DFT results

At the HSE level, cubic Zn<sub>8</sub>Se<sub>7</sub>S [F-43m, No. 216] shows a heat of formation of -0.88 eV per atom.
According to r2SCAN+rVV10, trigonal LaMg<sub>3</sub>InAs<sub>4</sub> [P3m1, No. 156] has a heat of formation of -0.90 eV per atom.
At the r²SCAN level, monoclinic AgIn(SeO<sub>4</sub>)<sub>2</sub> [C2/m, No. 12] shows a heat of formation of -0.88 eV per atom.
At the r2SCAN+rVV10 level, monoclinic ZrAsF [P2, No. 3] shows a heat of formation of -2.31 eV per atom.
At the r²SCAN level, triclinic SrCaPd<sub>2</sub>O<sub>5</sub> [P-1, No. 2] shows a heat of formation of -1.71 eV per atom.
At the r2SCAN+U level, monoclinic AlMo<sub>2</sub>(BO<sub>3</sub>)<sub>3</sub> [C2/c, No. 15] shows a heat of formation of -2.58 eV per atom.
According to r2SCAN+rVV10, orthorhombic SmPtGeBr<sub>7</sub> [Cmcm, No. 63] has a heat of formation of -1.07 eV per atom.
According to r2SCAN+rVV10, tetragonal HgBeSe<sub>2</sub> [I-42d, No. 122] has a heat of formation of -0.57 eV per atom.